DFT results

crystal  space group  case  theory  remark  calculated E_gap [eV]  experiment
rhombohedral AgNO3 (silver(I) nitrate)  R3c  -  RS-DDH  -  3.73  -
Ta3Rh5  Cmmm  -0.8% biaxial strain in the (001) plane  optB88-vdW  -  0.00  -
hexagonal tantalum disilicide  -  -  optB88-vdW  -  0.00  band gap 0 eV (a metal, no gap)
orthorhombic Al3P2As  Imm2  -  LDA  -  1.36  -
orthorhombic FeB2 (iron diboride)  Pmmn  -  HSE  -  0.00  -
rhombohedral AuCa2N  R3m  -  GW (G₀W₀@r2SCAN)  -  0.99  -
B2 NiAl  Pm-3m  +1% uniaxial strain along [110]  optB88-vdW  -  0.00  unstrained NiAl (CsCl structure, Pm-3m): band gap 0 eV (metallic, no gap)
TiNi4  I4/m  -  r2SCAN+rVV10  -  0.00  -
monoclinic InScN2  C2/m  +2.4% uniaxial strain along [001], other dimensions held  BLYP  -  1.36  -
tetragonal Al4Li3Sr2Si  P-4m2  -  HSE  -  0.00  -
orthorhombic GaCl (gallium(I) chloride)  Cmcm  -  HSE06+D3(BJ)  doubtful: it relaxed to a cell whose proportions differ from the given one's by over 8%  1.28  -
BaMnSb  P4/nmm  -  HSE  not the ground state  0.00  -